Computed values

B occupying a lattice site of Si with additional H near the interface between a film of Si3N4 and its Si(001) substrate, 3.8 angstroms inside the silicon from interface 1 by r²SCAN (remark: one site in one model; this method missed its lab check) => B-H bond length, charge state 0 1.232 angstrom, ω_e of the B-H stretch, charge state 0 2248 cm^-1, fundamental B-H stretch frequency (anharmonic), charge state 0 2111 cm^-1, harmonic B–D stretching frequency, charge state 0 1657 cm^-1, anharmonic B-D stretch wavenumber at charge state 0 1582 cm^-1